Calculated properties

formula	space group	method	E$_f$ [eV atom⁻¹]
tetragonal AlGa$_3$In$_4$Sb$_8$	#115	PET-OMat-S (machine-learned potential)	-0.1